DFT results

orthorhombic Zr-Nb-Ru compound ZrNb3Ru4 (space group #47) by r2SCAN meta-GGA => ωp 5.09 eV, RMS Fermi velocity 3.95 ×10⁵ m/s, bulk resistivity × electron mean free path 8.41 ×10⁻¹⁶ Ω m², minimum unscreened plasma frequency 4.27 eV, maximum plasma energy ħω_p 5.53 eV, ρλ product along the best axis 7.21 ×10⁻¹⁶ Ω m²
C14 YOs2 (space group P63/mmc) by r2SCAN meta-GGA => ωp 4.00 eV, RMS Fermi velocity 3.25 ×10⁵ m/s, bulk resistivity × electron mean free path 10.7 ×10⁻¹⁶ Ω m², minimum unscreened plasma frequency 3.72 eV, maximum plasma energy ħω_p 4.52 eV, ρλ product along the best axis 8.27 ×10⁻¹⁶ Ω m²
tetragonal HoFe2Si2 (holmium iron silicide) (space group #139) by r2SCAN meta-GGA => ωp 3.98 eV, RMS Fermi velocity 5.86 ×10⁵ m/s, bulk resistivity × electron mean free path 20.9 ×10⁻¹⁶ Ω m², minimum unscreened plasma frequency 3.45 eV, maximum plasma energy ħω_p 4.87 eV, ρλ product along the best axis 15.5 ×10⁻¹⁶ Ω m²
orthorhombic La-Mg-Pt compound LaMg3Pt2 (space group #71) by r2SCAN meta-GGA => ωp 3.58 eV, RMS Fermi velocity 5.13 ×10⁵ m/s, bulk resistivity × electron mean free path 21.5 ×10⁻¹⁶ Ω m², minimum unscreened plasma frequency 2.64 eV, maximum plasma energy ħω_p 4.38 eV, ρλ product along the best axis 14.3 ×10⁻¹⁶ Ω m²
Ta6CoSn2 (space group P-62m) by r2SCAN meta-GGA => ωp 2.61 eV, RMS Fermi velocity 3.13 ×10⁵ m/s, bulk resistivity × electron mean free path 23.9 ×10⁻¹⁶ Ω m², minimum unscreened plasma frequency 2.20 eV, maximum plasma energy ħω_p 3.27 eV, ρλ product along the best axis 15.8 ×10⁻¹⁶ Ω m²
rhombohedral Ca-Cu-In compound CaCu8In3 (space group #160) by r2SCAN meta-GGA => ωp 4.72 eV, RMS Fermi velocity 5.10 ×10⁵ m/s, bulk resistivity × electron mean free path 13.0 ×10⁻¹⁶ Ω m², minimum unscreened plasma frequency 4.66 eV, maximum plasma energy ħω_p 4.75 eV, ρλ product along the best axis 12.6 ×10⁻¹⁶ Ω m²
tetragonal AlCrTiO6 (aluminum chromium titanium oxide) (space group #102) by r2SCAN+U => ωp 0.30 eV, RMS Fermi velocity 0.93 ×10⁵ m/s, bulk resistivity × electron mean free path 559 ×10⁻¹⁶ Ω m², minimum unscreened plasma frequency 0.27 eV, maximum plasma energy ħω_p 0.32 eV, ρλ product along the best axis 505 ×10⁻¹⁶ Ω m²
tetragonal Hf2PdSi2 (hafnium palladium silicide) (space group #127) by r2SCAN meta-GGA => ωp 2.88 eV, RMS Fermi velocity 3.83 ×10⁵ m/s, bulk resistivity × electron mean free path 26.4 ×10⁻¹⁶ Ω m², minimum unscreened plasma frequency 2.63 eV, maximum plasma energy ħω_p 3.00 eV, ρλ product along the best axis 23.4 ×10⁻¹⁶ Ω m²
trigonal Ca9Ge3N2 (space group #164) by r2SCAN meta-GGA => ωp 2.13 eV, RMS Fermi velocity 3.08 ×10⁵ m/s, bulk resistivity × electron mean free path 37.2 ×10⁻¹⁶ Ω m², minimum unscreened plasma frequency 1.96 eV, maximum plasma energy ħω_p 2.21 eV, ρλ product along the best axis 34.0 ×10⁻¹⁶ Ω m²
monoclinic Pd-Cu-Au compound Pd5Cu2Au5 (space group #12) by r2SCAN meta-GGA => ωp 5.54 eV, RMS Fermi velocity 7.10 ×10⁵ m/s, bulk resistivity × electron mean free path 12.3 ×10⁻¹⁶ Ω m², minimum unscreened plasma frequency 5.13 eV, maximum plasma energy ħω_p 5.90 eV, ρλ product along the best axis 10.8 ×10⁻¹⁶ Ω m²
orthorhombic La-Mg-Rh-In compound LaMgRhIn3 (space group #51) by r2SCAN meta-GGA => ωp 3.51 eV, RMS Fermi velocity 4.96 ×10⁵ m/s, bulk resistivity × electron mean free path 21.6 ×10⁻¹⁶ Ω m², minimum unscreened plasma frequency 3.40 eV, maximum plasma energy ħω_p 3.69 eV, ρλ product along the best axis 20.4 ×10⁻¹⁶ Ω m²
monoclinic Ti-Au-Al compound Ti6AuAl5 (space group #10) by r2SCAN meta-GGA => ωp 2.34 eV, RMS Fermi velocity 2.43 ×10⁵ m/s, bulk resistivity × electron mean free path 24.4 ×10⁻¹⁶ Ω m², minimum unscreened plasma frequency 2.13 eV, maximum plasma energy ħω_p 2.60 eV, ρλ product along the best axis 21.1 ×10⁻¹⁶ Ω m²
hexagonal Ti4InAlC2 (titanium indium aluminum carbide) (space group #187) by r2SCAN meta-GGA => ωp 3.73 eV, RMS Fermi velocity 5.16 ×10⁵ m/s, bulk resistivity × electron mean free path 18.5 ×10⁻¹⁶ Ω m², minimum unscreened plasma frequency 1.79 eV, maximum plasma energy ħω_p 4.39 eV, ρλ product along the best axis 13.4 ×10⁻¹⁶ Ω m²
ScHf3Pd4 (space group Pm) by r2SCAN meta-GGA => ωp 2.96 eV, RMS Fermi velocity 2.93 ×10⁵ m/s, bulk resistivity × electron mean free path 18.0 ×10⁻¹⁶ Ω m², minimum unscreened plasma frequency 2.62 eV, maximum plasma energy ħω_p 3.17 eV, ρλ product along the best axis 15.2 ×10⁻¹⁶ Ω m²
tetragonal LaNi9Ge4 (lanthanum nickel germanide) (space group #140) by r2SCAN meta-GGA => ωp 2.80 eV, RMS Fermi velocity 2.15 ×10⁵ m/s, bulk resistivity × electron mean free path 14.9 ×10⁻¹⁶ Ω m², minimum unscreened plasma frequency 2.57 eV, maximum plasma energy ħω_p 3.20 eV, ρλ product along the best axis 11.3 ×10⁻¹⁶ Ω m²
cubic Ba2ScCmO6 (space group #225) by r2SCAN meta-GGA => ωp 2.15 eV, RMS Fermi velocity 3.38 ×10⁵ m/s, bulk resistivity × electron mean free path 36.7 ×10⁻¹⁶ Ω m², degree of spin polarization of the current 100 %
tetragonal AlZnIr2Co2Hf2 (space group #115) by r2SCAN meta-GGA => ωp 3.85 eV, RMS Fermi velocity 5.91 ×10⁵ m/s, bulk resistivity × electron mean free path 20.4 ×10⁻¹⁶ Ω m², minimum unscreened plasma frequency 3.82 eV, maximum plasma energy ħω_p 3.91 eV, ρλ product along the best axis 20.4 ×10⁻¹⁶ Ω m²
orthorhombic AlZn2Pt2NiZr3 (space group #38) by r2SCAN meta-GGA => ωp 3.42 eV, RMS Fermi velocity 3.65 ×10⁵ m/s, bulk resistivity × electron mean free path 17.6 ×10⁻¹⁶ Ω m², minimum unscreened plasma frequency 1.89 eV, maximum plasma energy ħω_p 5.10 eV, ρλ product along the best axis 9.08 ×10⁻¹⁶ Ω m²
CaLaIn4 (space group F-43m) by r2SCAN meta-GGA => ωp 3.88 eV, RMS Fermi velocity 4.63 ×10⁵ m/s, bulk resistivity × electron mean free path 18.9 ×10⁻¹⁶ Ω m²
cubic Gd-Ni-Ga compound Gd3Ni6Ga2 (space group #229) by r2SCAN meta-GGA => ωp 1.99 eV, RMS Fermi velocity 2.62 ×10⁵ m/s, bulk resistivity × electron mean free path 34.5 ×10⁻¹⁶ Ω m², degree of spin polarization of the current 8 %
Ti8GeSi7 (space group P-1) by r2SCAN meta-GGA => ωp 2.26 eV, RMS Fermi velocity 3.51 ×10⁵ m/s, bulk resistivity × electron mean free path 35.4 ×10⁻¹⁶ Ω m², minimum unscreened plasma frequency 2.21 eV, maximum plasma energy ħω_p 2.29 eV, ρλ product along the best axis 34.3 ×10⁻¹⁶ Ω m²
orthorhombic RhPtGe2 (rhodium platinum germanide) (space group #31) by r2SCAN meta-GGA => ωp 3.84 eV, RMS Fermi velocity 7.94 ×10⁵ m/s, bulk resistivity × electron mean free path 26.9 ×10⁻¹⁶ Ω m², minimum unscreened plasma frequency 2.72 eV, maximum plasma energy ħω_p 5.24 eV, ρλ product along the best axis 14.7 ×10⁻¹⁶ Ω m²
Ba2Pd3Ge5 (space group Ibam) by r2SCAN meta-GGA => ωp 3.13 eV, RMS Fermi velocity 4.28 ×10⁵ m/s, bulk resistivity × electron mean free path 23.2 ×10⁻¹⁶ Ω m², minimum unscreened plasma frequency 2.66 eV, maximum plasma energy ħω_p 3.34 eV, ρλ product along the best axis 20.3 ×10⁻¹⁶ Ω m²
monoclinic MgPd5As2 (magnesium palladium arsenide) (space group #12) by r2SCAN meta-GGA => ωp 4.01 eV, RMS Fermi velocity 5.06 ×10⁵ m/s, bulk resistivity × electron mean free path 16.5 ×10⁻¹⁶ Ω m², minimum unscreened plasma frequency 3.68 eV, maximum plasma energy ħω_p 4.33 eV, ρλ product along the best axis 13.8 ×10⁻¹⁶ Ω m²